Calculated properties

the reaction H2O* → OH* + H* on Si-terminated Mo3Si(110) precovered with 17.7 O per nm², 1.35 nm² cell
functional: rev-vdW-DF2
remark: this method missed its lab check on clean surfaces' barriers; the layer has a lower arrangement that the search missed; the barrier may be far too high, as the path may not begin at the reactant's lowest pose; the surface itself rearranges; counts from the reactant's rearranged layer; the top may be too high, as its layer is in a higher form than the reactant's; may include a further rebuilding of the surface; only an estimate, as no saddle converged
E_TS − E(gas-phase reactant): 0.86 eV
ΔE_TS relative to the clean surface (gas-phase reference for both): 0.55 eV

clean Ge0.875Sn0.125(001)-2×1, strained to the lattice of Ge (−1.9%), reaction SiH3CH3(g) → SiH2CH3* + H* (dissociative adsorption) at the two atoms of one dimer (bare Ge and bare Ge), 2.56 nm² cell
functional: HSE06-D3(BJ)//r2SCAN+rVV10
remark: not checked against measurements; one random arrangement of the alloy
adsorption energy prior to reaction, negative for binding: -0.62 eV
reaction energy from separated reactants to product: -1.51 eV

amorphous GaZnO_x (Ga/Zn = 1/2), Zn atom (bonded to 4 O; 3.00 Å from the defect) at an O vacancy (charge +2; the missing O was bonded to 1 Ga and 2 Zn; nearest metals Ga at 1.9 Å, Zn at 2.6 Å, Zn at 3.0 Å, Ga at 3.0 Å and Zn at 3.6 Å)
functional: LAK on r2SCAN geometries
remark: such values missed their lab check; a learned potential made the glass
electric quadrupole interaction constant C_Q(⁶⁷Zn): 25.5 MHz

transition state of the gas-phase abstraction Ni(Me-amd)2 + OH → Ni(CH3NC(CH2)NCH3)(Me-amd) + H2O, doublet path; Me-amd: N,N'-dimethylacetamidinate
functional: ωB97X-D3(BJ)
C···H separation in the bond undergoing cleavage: 1.46 angstrom
Mayer bond order of the scissile carbon–hydrogen bond: 0.51
d(O–H) of the forming bond: 1.24 angstrom
Mayer bond order (MBO) of the O–H bond being formed: 0.46

θ-Al2O3 in C2/m, Hf on Al's site next to Mg on Al's site, in its lowest form at each charge
functional: HSE06 hybrid DFT
remark: the supercell may bias an open shell's anisotropy; not checked against measurements
minimum eigenvalue of the elastic dipole tensor P(q = -1), electron chemical potential at the VBM (positive for a defect that expands the host): 16.0 eV
intermediate principal value of the elastic dipole tensor (positive = expansive) for charge state -1, Fermi level at the VBM: 21.3 eV
highest principal component of the elastic dipole tensor, P_max (charge state -1, Fermi level at the valence band maximum, positive for expansion of the host): 27.4 eV

Ga2O3 in the amorphous phase, O atom (bonded to 3 Ga; 2.55 Å from the defect) at an O vacancy (charge +2; the missing O was bonded to 3 Ga; nearest metals Ga at 2.4 Å, Ga at 2.5 Å, Ga at 2.7 Å, Ga at 3.1 Å and Ga at 3.7 Å)
functional: HSE06 on r2SCAN geometries
remark: such values missed their lab check; a learned potential made the glass; includes a lasting rearrangement of the glass
oxygen-17 quadrupolar coupling C_Q: 6.83 MHz

gas-phase formation of AlI3 and C2H6 from Al(C2H5)I2 and HI by protonolysis
functional: transition-state theory with Eckart tunneling on PBE0-D3(BJ)//ωB97X-D3(BJ)
remark: the same calculation in ωB97M-V missed its lab check on rates
log10 k_HPL at 100 °C (k in cm³/molecule/s): -14.3
log10 k_HPL at 200 °C (k in cm³/molecule/s): -14.2
log10 k_HPL at 300 °C (k in cm³/molecule/s): -14.1
log10 k_HPL at 400 °C (k in cm³/molecule/s): -14.1

β-Si3N4(0001) with 6.0 NH2 and 6.0 NH per nm², band of the symmetric N-H stretch of weakly hydrogen-bonded NH2 bonded to Si (2 modes per cell) at the reacting site after the step N-H* + HfBr4 → N-HfBr3* + HBr, 1.5 nm² cell
functional: r2SCAN+rVV10
remark: such values missed their lab check in r2SCAN+rVV10; the product may have lower forms
ω_harm (lowest mode of the band): 3472 cm⁻¹
harmonic wave number of the uppermost mode in the band: 3480 cm⁻¹

reaction Ni(tmeda)Cl2* → NiCl2* + tmeda* on Al-terminated Ni2Al3(10-11), tmeda: tetramethylethylenediamine
functional: RPBE//rev-vdW-DF2
remark: may be bound too weakly, as this method favours another spin; it probably has a faster way to split; no saddle, and the path may rise further
E_max(proposed path) − E(adsorbed reactant): 0.24 eV
E_a,app along the proposed path (gas-phase reactant as reference): -2.85 eV

diamond cubic Si in Fd-3m, Au on Si's site next to Ga on Si's site, charge +1, spin 1/2, about Cs symmetry, nucleus: Si with 3 Si at 2.33 to 2.37 Å and 1 Au at 2.44 Å, 4.09 Å from the atom with the most spin, mean of 2 alike
functional: DD-PBE0 on HSE06 geometries
Voronoi atomic spin population ρ: 0.068 electrons

a-InGaZnO (In:Ga:Zn = 1:3:6), Zn atom (bonded to 4 O; 3.73 Å from the defect) (the lower in shift of 2 such) at an O vacancy (charge 0; the missing O was bonded to 1 In, 1 Ga and 2 Zn; nearest metals Zn at 1.6 Å, Zn at 1.7 Å, In at 2.2 Å, Ga at 2.4 Å and Zn at 2.8 Å)
functional: r2SCAN meta-GGA
remark: not checked against measurements; a learned potential made the glass; with the core hole its sign may differ
Zn 1s binding energy shift in the initial-state approximation, relative to the Zn mean in the pristine film: 0.10 eV
Zn 1s binding energy shift in the initial-state approximation, relative to the same atom without the defect: 0.13 eV

Ge(111) with a full Cl monolayer, one per outermost Ge, plus 0.8 adsorbed O per nm², reaction H2O(g) → O(surface) + H2(g), 1.25 nm² cell
functional: HSE06//r2SCAN+rVV10
remark: r2SCAN+rVV10 missed its lab check on metals; a rebuilt layer, which a real surface needn't reach
avg. reaction energy, zero to current coverage: 1.31 eV